When C₆H₈B₂Se₄ in No. 2 is calculated with r²SCAN+rVV10, the electron effective mass is 2.30 mₑ. We ran DFT (r2SCAN) on Ag4SiGeS6 in Cm (at 6 GPa) (remark: doubtful) and found that its electron effective mass is 0.30 mₑ. We ran GAM on Be₃MgSeTe₃ in No. 38 and found that its electron effective mass is 0.29 mₑ. We ran DFT (LDA) on CS₁₄ in No. 166 and found that its electron effective mass is 0.68 mₑ. We ran GFN1-xTB (tight binding) on PbSi5Ge6 in C222 (remark: doubtful: the gap is so narrow that the bands may be inverted) and found that its electron effective mass is 0.24 mₑ. We ran DFT (r2SCAN) on CsF₆In₂K in No. 146 (+2.4% biaxial strain parallel to (101̄0), zero out-of-plane strain) (remark: doubtful) and found that its electron effective mass is 0.91 mₑ. When Bi₂KNbO₆ in No. 146 is calculated with DFT (LDA), the electron effective mass is 1.35 mₑ. We ran r²SCAN+D3(BJ) on Ga₂Se₂Te in No. 109 (biaxially strained by -0.75% in the (001) plane) (remark: doubtful) and found that its electron effective mass is 0.40 mₑ. We ran DFT (LDA) on Cl₆KNaSr₂ in No. 146 and found that its electron effective mass is 0.42 mₑ. We ran DFT (r2SCAN) on AsI₆InK₂ in No. 146 and found that its electron effective mass is 0.14 mₑ. We ran hybrid DFT (HSE06) on AuLiO₄Sr₂ in No. 123 (+2% biaxial strain parallel to (001), zero out-of-plane strain) and found that its electron effective mass is 0.88 mₑ. We ran rVV10 on C10H10Cl4N2Pt in C2/m (at 1.5 GPa) and found that its electron effective mass is 2.43 mₑ. We ran DFT (PBEsol) on GaAl4PAs4 in Imm2 (remark: doubtful) and found that its electron effective mass is 0.32 mₑ. We ran r²SCAN+D3(BJ)-ATM+SOC on F₂H₄K₃Rb₃ in No. 5 and found that its electron effective mass is 0.66 mₑ. When urea phase IV (CH₄N₂O) is calculated with PBEsol+D3 (remark: doubtful), the electron effective mass is 3.04 mₑ. When C₇H₅Br₂NO₂ in No. 2 (under 1 GPa pressure) is calculated with PBEsol+D3 (remark: doubtful), the electron effective mass is 5.84 mₑ.